Calculated properties

Within MACE-MPA-0 (machine-learned potential), Ag2CoSiTe4 in I-42m is found to have a lowest zone-center optical phonon frequency (negative if imaginary) of 47.51 1/cm.